Within a collision-limit estimate on r2SCAN-D4//PBE0-D3(BJ), the gas-phase reaction Hf(nPr)(NMe2)3 → Hf(NMe2)3 + nPr (remark: not checked against measurements) is found to have an upper limit of log10 k∞ (k∞ in s⁻¹) at 200 °C of -11.5, an upper limit of log10 k∞ (k∞ in s⁻¹) at 300 °C of -6.0 and an upper limit of log10 k∞ (k∞ in s⁻¹) at 400 °C of -2.2.
An O atom (bonded to 2 In and 1 Zn; 3.31 Å from the defect) at an O vacancy (charge 0; the missing O was bonded to 2 Ga and 2 Zn; nearest metals Ga at 1.4 Å, Zn at 1.6 Å, Zn at 2.3 Å, Ga at 2.4 Å and Zn at 3.5 Å) in a-InGaZnO$_4$ was studied in LAK on r2SCAN geometries (remark: such values missed their lab check; a learned potential made the glass), where its C_Q(¹⁷O) equals 3.93 MHz.
atomic O adsorbed on Si0.5Ge0.5(100)-(2×1), with one H on each dimer atom (θ = 0.82 nm⁻²) was studied in RPA+rSE@PBEsol//r2SCAN+rVV10 (remark: not checked against measurements; one random arrangement of the alloy; a bond of the surface opens), where its adsorption energy (negative if bound) equals -6.32 eV.
A Mg–Li defect pair (Mg$_\text{Zn}$–Li$_\text{i}$) in wurtzite ZnO (charge +1, atom: Mg with 4 O at 1.96 to 2.00 Å, part of the defect) was studied in PBEsol ΔSCF on r2SCAN geometries (remark: such values missed their lab check, which had only other elements; the frozen core may make Mg's shifts 10 to 20% too large), where its Mg 2p core-level binding energy shift relative to substitutional Mg on the Zn site in charge state 0 equals 0.51 eV.
Within scalar-relativistic r2SCAN, an isolated neutral Ti–Ge atom pair (zero of energy at infinitely separated atoms, lowest electronic state obtained) (remark: not checked against measurements) is found to have an interatomic potential at 0.6 Å of 658.6 eV, an interatomic potential at 0.7 Å of 391.5 eV and an interatomic potential at 0.8 Å of 247.1 eV.
the reaction TaH3Cp2* + H* → TaH2Cp2* + H2* on Si-terminated TaSi2(10-12) was studied in rev-vdW-DF2 (remark: this method puts whole depositions too far uphill), where its reaction energy with each species adsorbed separately equals -0.28 eV.
Within r2SCAN+rVV10, the ligand transfer F* + CCl4 → Cl* + CFCl3, which hands Cl to a top Al atom (originally bonded to 3 O and 3 F) on F-terminated α-Al$_2$O$_3$(0001) (15.3 F/nm²) (surface area of 1.37 nm² per cell) (remark: a surface atom is also pulled from its site; the product has a lower form) is found to have a ZPVE correction to ΔE$_{rxn}$ (separated products relative to separated reactants) of 0.00 eV.
gaseous POI2 (name: diiodooxophosphorus) was studied in binary-encounter-Bethe (BEB) theory on Hartree-Fock orbitals with an ωB97M-V threshold (remark: not checked against measurements), where its electron-impact TICS at 70 eV equals 13.5 Å², its electron-impact TICS at 100 eV equals 12.7 Å², its electron-impact TICS at 200 eV equals 9.61 Å², its electron-impact TICS at 500 eV equals 5.44 Å² and its electron-impact TICS at 1000 eV equals 3.24 Å².
The reaction O-H* + Ru(C6H6)(chd) → O-Ru(C6H6)(chd·H)* (Ru(C6H6)(chd) = (benzene)(1,3-cyclohexadiene)ruthenium) on a-Ta$_2$O$_5$ with a surface OH coverage of 4.7 per nm² (surface cell area 1.27 nm², p = 10 Pa) was studied in transition-state theory on r2SCAN+rVV10 (remark: this method missed its lab check on sticking probabilities; a lower path may exist; one patch of a glass that a learned potential made; the path runs on past a lower product; the slab has a lower form), where its log10 of the backward rate constant (s⁻¹) at 250 °C equals 12.7.
A C interstitial (C$_\text{i}$) in monoclinic HfO$_2$ (total magnetization (μB): 1 for q = -3, 0 for q = -4, metastable minimum for q = -4) was studied in HISS (remark: one charge is never the lowest (negative U); the same atoms are lower as another defect; the host also self-traps holes; such barriers missed their lab check, and real ones can be far lower), where its nonradiative hole capture barrier in the Marcus approximation, charge state -4 before capture equals 2.18 eV.
Within r2SCAN+rVV10, a Cl atom (bonded to Al of the surface) of the adsorbed product of the step HfCl4 → HfCl3* + Cl* on clean Al(111) (θ = 0.91 nm⁻²) (remark: the product may have lower forms) is found to have a Cl–Al bond length to the surface of 2.18 Å and a height h above the top non-H atom of the adsorbate-free slab of 2.5 Å.
Within DFT (PBEsol), the band of the antisymmetric C-H stretch of CH3 bonded to N (the lower in wavenumber of 2 such; 2 modes per cell) at the reacting site after the step O-H* + SiMe2(NMe2)2 → O-SiMe2(NMe2)* + HNMe2 on α-cristobalite SiO2(101) with 4.9 single silanols per nm² (1.6 nm² cell) (remark: not checked against measurements; the product may have lower forms; rough, from few k-points) is found to have an in-plane IR intensity per cell (x + y) of 35 km/mol.
Within rev-vdW-DF2, Sc(N(CH$_3$)$_2$)* → Sc* + N(CH$_3$)$_2$* on Al$_3$Sc(111) (mixed Al/Sc termination) (remark: this method missed its lab check) is found to have an energy barrier for the surface reaction from the adsorbed initial state of 1.26 eV.
gaseous TiF(OH)3 (name: fluorotrihydroxotitanium) was studied in ωB97X-D3(BJ), where its interatomic distance d(Ti-F) equals 1.775 Å, its center-to-ligand Ti-O separation equals 1.792 Å, its narrowest F–Ti–O angle equals 109 degrees, its largest fluorine–titanium–oxygen bond angle equals 110 degrees and its ∠O–Ti–O equals 109 degrees.
the surface step WHOCl$_3$* + H* → WOCl$_3$* + H$_2$* on the (110) face of tungsten was studied in harmonic transition-state theory on rev-vdW-DF2 (remark: this method missed its lab check on barriers; the barrier may be far too high, as the path may not begin at the reactant's lowest pose; only an estimate, as no saddle converged), where its log₁₀(k$_1$/s⁻¹), forward step, per site with θ = 1 for each adsorbed reactant, T = 200 °C equals 4.7, its log₁₀(k$_1$/s⁻¹), forward step, per site with θ = 1 for each adsorbed reactant, T = 300 °C equals 6.2, its log₁₀(k$_1$/s⁻¹), forward step, per site with θ = 1 for each adsorbed reactant, T = 400 °C equals 7.3 and its log10(k$_{rev}$/s⁻¹) at 300 °C, per site at unit coverages equals 8.1.
La7 Ni16 in I$\bar{4}$2m (r2SCAN-optimized geometry) was studied in LAK + Boltzmann transport with a constant relaxation time (remark: the same calculation in r2SCAN missed its lab check on Hall coefficients for a constant mean free path), where its ordinary R$_H$ at 295 K (H ∥ a, low-field limit, negative if electron-like) equals 7.35 ×10⁻¹⁰ m³/C, its low-field ordinary Hall coefficient R$_H$ at 295 K for B ∥ c equals 4.90 ×10⁻¹⁰ m³/C and its ordinary R$_H$ at 295 K (low-field limit, directional average, negative if electron-like) equals 6.53 ×10⁻¹⁰ m³/C.
The reaction O-H* + Mo(MeCp)(CO)2(NO) → O-Mo(CO)2(NO)* + MeCpH (Mo(MeCp)(CO)2(NO) = dicarbonyl(methylcyclopentadienyl)(nitrosyl)molybdenum) on a-TiO$_2$ with a surface OH coverage of 4.1 per nm² (surface cell area 1.46 nm², p = 10 Pa) was studied in transition-state theory on rev-vdW-DF2//r2SCAN+rVV10 (remark: this method missed its lab check on sticking probabilities; one patch of a glass that a learned potential made), where its log10 of the net turnover frequency in s⁻¹ at 150 °C, neglecting competing reactions equals -4.5, its log10 of the net turnover frequency in s⁻¹ at 250 °C, neglecting competing reactions equals -3.5, its log10 of the net turnover frequency in s⁻¹ at 350 °C, neglecting competing reactions equals -3.1 and its log10 of the net turnover frequency in s⁻¹ at 450 °C, neglecting competing reactions equals -2.8.
Butanoic acid adsorbed on bare TiN(100) slab (A = 1.16 nm² per cell) was studied in RPBE//r2SCAN+rVV10 (remark: not checked against measurements), where its adsorption energy of the intact molecule, negative when bound equals -0.09 eV.
Within rev-vdW-DF2, C$_2$H$_4$(a) → CH$_2$CH(a) + H(a) on the Mo(110) surface with a preadsorbed oxygen density of 8.0 atoms/nm² (in-plane cell area 1.12 nm²) (remark: this method missed its lab check on clean surfaces' barriers; the layer rearranges into a higher form than its reference, and a lower one may exist) is found to have an energy barrier for the surface reaction from the adsorbed initial state of 0.74 eV, an E$_a$ of the reverse step, with the products adsorbed apart as the reference of 0.63 eV and a change in transition-state energy from the clean surface, with both energies relative to the gas of 0.81 eV.
Within PBEsol on rescaled r2SCAN geometries, Ar interstitial migration in Al1 Ni1 in Pm$\bar{3}$m (remark: not checked against measurements; the small cell strains the interstitial, raising its energy; the small cell strains the saddle, raising its energy) is found to have a migration barrier for 3D diffusion without ZPE correction of 0.16 eV and a 3D diffusion barrier with r2SCAN zero-point correction of 0.14 eV.
the gas-phase dissociative ionization e⁻ + GeFI2 → GeFI + I⁺ + 2 e⁻ was studied in r2SCAN-D4//ωB97X-D3(BJ) (remark: not checked against measurements), where its reaction threshold energy from thermochemistry at 0 K equals 11.44 eV.
an unsupported 6-cation-layer HfO$_2$ (101) slab cleaved from the tetragonal P42/nmc phase (planes indexed in a 3.6 × 3.6 × 5.2 Å lattice, bare surfaces, 1 calcium replacing hafnium and 1 oxygen vacancy per 45 Å² cell, dopants in the middle of the film) was studied in r2SCAN+rVV10 (remark: not checked against measurements; the doped film is only metastable), where its solution energy (taking up rock-salt CaO and giving off monoclinic HfO2) equals -0.003 eV per Ca and its absolute change in vacuum-level offset upon doping equals 0.24 eV.
a 4-atom Mo cluster on monolayer WS2 (lowest flat-lying form) was studied in r2SCAN+rVV10 (remark: the flat form isn't level), where its shortest Mo-Mo bond length in the cluster equals 2.20 Å, its shortest bond length to surface S equals 2.25 Å, its net atomic charge summed over the cluster, Bader method equals 1.37 e, its m$_s$ of the cluster (Hirshfeld, net) equals 0.0 Bohr magnetons and its E$_{adh}$, frozen free-cluster reference (positive = bound) equals 3.24 eV.
Within PBEsol + transition-state theory with r2SCAN vibrations, Ni1 Si1 in Pnma (off-stoichiometric, +0.2 at.% Ni) (remark: the same calculation in r2SCAN missed its lab check on diffusion in compounds; a lower path may exist) is found to have an E$_a$ of the formula-unit net-transport diffusivity (not tracer) at 300 °C, ∥ c of 2.33 eV, a log10[D$_f$.u. (cm² s⁻¹)] for net mass transport, not tracer diffusion, at 100 °C, ∥ c of -33.4, a log10[D$_f$.u. (cm² s⁻¹)] for net mass transport, not tracer diffusion, at 300 °C, ∥ c of -22.4 and a log10[D$_f$.u. (cm² s⁻¹)] for net mass transport, not tracer diffusion, at 400 °C, ∥ c of -19.3.